At the r2SCAN meta-GGA level, ZrPd3 on N-terminated diamond(001) shows an interfacial energy γ of 3.49 J m-2. At the r2SCAN+rVV10 with HSE06 band edges level, a vertical WSeTe/WSi2N4 heterostructure of monolayers (remark: this method failed a lab check: barrier for holes) shows a barrier height for holes going from WSi2N4 to WSeTe of -1.095 eV.